O-deficient site (V_O) with added N close to the a-Hf0.5Zr0.5O2/a-SiO2 interface, 1.2 Å into the amorphous Hf0.5Zr0.5O2 from interface 1 by DFT-r2SCAN (remark: one site in one model; a metastable level in HSE06; the defect moves or rebonds away from this site; includes a wider rearrangement of the stack; the same calculation in HSE06 missed its lab check) → transition level above valence band of amorphous Hf0.5Zr0.5O2 (+1/0) 1.11 eV